the study of a defect (r2SCAN, against HSE06's band edges, with one trapped carrier's self-interaction removed) gives S-site P in zinc-blende SZn (space group F-43m) an E_form (mid-gap Fermi level, growth conditions favoring the defect) of 0.67 eV.
r2SCAN+rVV10 gives Te2Ti (space group P-3c1) an E_form of -0.81 eV/atom. Measurements on Te2Ti (P-3m1) find a formation enthalpy of -50.9 kcal/mol.
r2SCAN gives AlCaCoO5Sr (space group P2_12_12_1) a bulk elastic modulus of 110 GPa.
r2SCAN gives AuRuTa2 (space group Fm-3m) (remark: the magnetic order is undecided) a largest site-resolved magnetic moment of 0.75 μB, a μ_0M_s of 0.00 T, a spin polarization ratio at the Fermi energy (absolute value) of 0.00 % and a ferromagnetic stabilization energy relative to the lowest competing magnetic order of -1 meV per magnetic atom.
r2SCAN gives Be3O8P2 (space group R3) a r2SCAN high-frequency relative permittivity of 2.64.
r2SCAN gives CsLiO4W (space group Cc) a density of 4.48 g/cm3, a decomposition energy (negative if stable) of -25 meV per atom and a cohesive energy (E_coh) of 5.51 eV/atom.
a learned potential, on a structure that the potential relaxed and DFT didn't gives Cu4Cd2Zn5Pb (space group P4/mbm) a MLIP-relaxed volume (no DFT relaxation) of 15.76 A^3/atom, a MLFF formation energy E_form of the MLFF-optimised structure without DFT re-optimisation of -0.019 eV/atom and a MLIP energy above competing phases (MLIP-relaxed structure, no DFT relaxation) of 77 meV per atom.
r2SCAN+rVV10 predicts that MgSc2Te4 (space group P-3m1) has a theoretical smallest direct band-gap energy Eg,dir of 1.66 eV.
r2SCAN+rVV10 gives HgSe24Sn12 (space group R-3) an E_form of -0.40 eV/atom.
r2SCAN gives the (210) BeCu3Mg2 surface (space group P4_332) a vacuum work function of 4.01 eV.
r2SCAN gives CN2TaZr2 (space group I4/mmm) a volume of 11.8 A^3/atom.
r2SCAN gives Al7InMn3SrTe16 (space group P1) a G of 13 GPa and an elastic modulus of 33 GPa.